Computed values

## fluorinated wurtzite ZnO (10-10) surface with an F coverage of 11.9 nm⁻², ligand transfer F* + SiCl2(CH3)2 → Cl* + SiFCl(CH3)2, which hands Cl to a top Zn atom (originally bonded to 4 F and 1 O), 1.34 nm² slab cell
HSE06-D3(BJ)//r2SCAN+rVV10 results
remark: r2SCAN+rVV10 missed its lab check on barriers; a higher saddle may lie on the way; a more strongly bound state lies off this path; the surface is metastable, as it has a lower form
overall activation barrier including product desorption (maximum energy increase from any state to a subsequent one): 0.63 eV